Computed values

Q: What does DFT (r2SCAN) give for In2Sr3Zn3 (Cmcm)?
A: The imaginary part of the dielectric constant due to interband transitions at 3 eV is 11 and the imaginary part of the dielectric constant due to interband transitions at 5 eV is 3.7.

Task: estimate the r2SCAN+U result for Fe2MnO24P6Ti3 (P1).
Answer: K0 128 GPa

Q: What does r2SCAN+U give for Ba2NiO6Tc (R-3m)?
A: The volume per atom is 13.5 Å3/atom.

Q: What does r2SCAN+U give for AgFeGe2O6 (C2/c)?
A: The 11 component of the elastic stiffness tensor in Voigt notation is 180 GPa, the 12 component of the elastic stiffness tensor in Voigt notation is 86.6 GPa, the 13 component of the elastic stiffness tensor in Voigt notation is 68.6 GPa, the 22 component of the elastic stiffness tensor in Voigt notation is 183 GPa, the 23 component of the elastic stiffness tensor in Voigt notation is 82.3 GPa and the 33 component of the elastic stiffness tensor in Voigt notation is 199 GPa.

Q: What does DFT (r2SCAN) give for Ca2Si (Fm-3m)?
A: The volume per atom is 30.6 Å3/atom.

Q: What does r2SCAN shifted to the HSE06 gap+SOC give for UTeO5 (Pbcm)?
A: The RI at 589 nm (along a) is 2.13, the refractive index along the b axis at 589 nm is 2.11 and the refractive index at 589 nm for light polarized along c is 2.24.
Experiment gives UTeO5 (schmitterite, Pca21) a refractive index of 2.05 (at 589 nm, middle principal value).

Task: estimate the r2SCAN+SOC result for Ni2Pd (Pnma).
Answer: anisotropy constant K 0.85 MJ/m³, magnetocrystalline anisotropy (MCA) 0.097 meV per magnetic atom, anisotropy field 3.6 T, magnetic hardness parameter 1.75, BH_max limit 70 kJ/m³ and total spin magnetisation (μ₀M_spin) 0.59 T

Q: What does DFT (r2SCAN) give for Ac3Al5SnO14 (P321)?
A: The average Al Bader charge is 2.56 e, the average Ac Bader charge is 2.35 e, the average Sn Bader charge is 2.58 e and the average O Bader charge is -1.60 e.